Calculated properties

Within DFT (r2SCAN), gamma-Cu3Sn (Fm-3m) is found to have a Re(ε) at 633 nm of 4.3 and an imaginary dielectric function ε2(633 nm) of 27.
Within DFT (r2SCAN), Ni4LaAs3 (P4/mmm, no. 123) is found to have a Re(ε) at 633 nm of -2.5 and an imaginary dielectric function ε2(633 nm) of 14.
ScAu (Cmcm) was studied in DFT (r2SCAN), where its Re(ε) at 633 nm equals -9.6 and its imaginary dielectric function ε2(633 nm) equals 14.
Within DFT (r2SCAN), Mg6Pt (Cmcm) is found to have a Re(ε) at 633 nm of -22 and an imaginary dielectric function ε2(633 nm) of 15.
Cd4CsSb3 (P4/mmm, no. 123) was studied in r²SCAN+rVV10, where its Re(ε) at 633 nm equals 23 and its imaginary dielectric function ε2(633 nm) equals 14.
SnAgZr2 (P4/mmm, no. 123) was studied in DFT (r2SCAN), where its Re(ε) at 633 nm equals 0.76 and its imaginary dielectric function ε2(633 nm) equals 12.
Within DFT (r2SCAN), PtPdTc6 (P-6m2, no. 187) is found to have a Re(ε) at 633 nm of 13 and an imaginary dielectric function ε2(633 nm) of 49.
Within DFT (r2SCAN), Mg2Sc6CO (Fm-3m, no. 225) is found to have a Re(ε) at 633 nm of 5.2 and an imaginary dielectric function ε2(633 nm) of 16.
Within DFT (r2SCAN), Y3AlSi3 (Cmcm) is found to have a Re(ε) at 633 nm of 3.9 and an imaginary dielectric function ε2(633 nm) of 19.
AuCa2Sb (P4/mmm, no. 123) was studied in r²SCAN+rVV10, where its Re(ε) at 633 nm equals -7.6 and its imaginary dielectric function ε2(633 nm) equals 18.
Ga4Ru5Zr (P4/mmm, no. 123) was studied in DFT (r2SCAN), where its Re(ε) at 633 nm equals 7.1 and its imaginary dielectric function ε2(633 nm) equals 13.
YLa2Se4 (Cmcm, no. 63) was studied in r²SCAN+rVV10, where its Re(ε) at 633 nm equals 5.9 and its imaginary dielectric function ε2(633 nm) equals 1.4.
Within DFT (r2SCAN), MnFe8 (I4/mmm) is found to have a Re(ε) at 633 nm of -2.9 and an imaginary dielectric function ε2(633 nm) of 27.
Within DFT (r2SCAN), Hf3Pd12Zn (P4/mmm) is found to have a Re(ε) at 633 nm of 27 and an imaginary dielectric function ε2(633 nm) of 31.
Y2PdAu (P4/mmm) was studied in DFT (r2SCAN), where its Re(ε) at 633 nm equals -3.1 and its imaginary dielectric function ε2(633 nm) equals 6.5.
Ir6SrSi4 (P-6m2, no. 187) was studied in DFT (r2SCAN), where its Re(ε) at 633 nm equals 10 and its imaginary dielectric function ε2(633 nm) equals 21.
Zn4Sr3Ba (P4/mmm, no. 123) was studied in DFT (r2SCAN), where its Re(ε) at 633 nm equals -7.9 and its imaginary dielectric function ε2(633 nm) equals 12.
Within DFT (r2SCAN), Al2Zn9La (I4_1/amd, no. 141) is found to have a Re(ε) at 633 nm of -15 and an imaginary dielectric function ε2(633 nm) of 35.
Zn3IrY3 (C2/m, no. 12) was studied in DFT (r2SCAN), where its Re(ε) at 633 nm equals -4.4 and its imaginary dielectric function ε2(633 nm) equals 15.
Within DFT (r2SCAN), PdCa5 (Pmma, no. 51) is found to have a Re(ε) at 633 nm of -8.4 and an imaginary dielectric function ε2(633 nm) of 5.0.
La2MgZrO (P4/mmm) was studied in DFT (r2SCAN), where its Re(ε) at 633 nm equals 1.4 and its imaginary dielectric function ε2(633 nm) equals 24.
Al8IrZr2 (P4/mmm, no. 123) was studied in DFT (r2SCAN), where its Re(ε) at 633 nm equals 1.4 and its imaginary dielectric function ε2(633 nm) equals 19.
Ni3Ba2Ge2 (Pmma, no. 51) was studied in DFT (r2SCAN), where its Re(ε) at 633 nm equals -1.7 and its imaginary dielectric function ε2(633 nm) equals 14.
Rh3MgY2Ge4 (P-4m2, no. 115) was studied in DFT (r2SCAN), where its Re(ε) at 633 nm equals -4.3 and its imaginary dielectric function ε2(633 nm) equals 11.
Within DFT (r2SCAN), InRu6Nb5 (P2/m, no. 10) is found to have a Re(ε) at 633 nm of 13 and an imaginary dielectric function ε2(633 nm) of 32.
Within DFT (r2SCAN), CuPt2Hf (P4/mmm, no. 123) is found to have a Re(ε) at 633 nm of 12 and an imaginary dielectric function ε2(633 nm) of 21.
Within r²SCAN+rVV10, Ag2ICl2 (Immm, no. 71) is found to have a Re(ε) at 633 nm of -3.7 and an imaginary dielectric function ε2(633 nm) of 1.6.
Within DFT (r2SCAN), CuPt2Ti2 (P4/mbm, no. 127) is found to have a Re(ε) at 633 nm of 0.35 and an imaginary dielectric function ε2(633 nm) of 22.
IrRu5W2 (Amm2, no. 38) was studied in DFT (r2SCAN), where its Re(ε) at 633 nm equals 16 and its imaginary dielectric function ε2(633 nm) equals 38.
Within DFT (r2SCAN), Rh6VZr (P4/mmm, no. 123) is found to have a Re(ε) at 633 nm of -17 and an imaginary dielectric function ε2(633 nm) of 44.
Au2CaSi (Cmcm, no. 63) was studied in DFT (r2SCAN), where its Re(ε) at 633 nm equals -3.4 and its imaginary dielectric function ε2(633 nm) equals 9.2.
Within r²SCAN+rVV10, TaZr2Se6 (C2/m, no. 12) is found to have a Re(ε) at 633 nm of 3.1 and an imaginary dielectric function ε2(633 nm) of 16.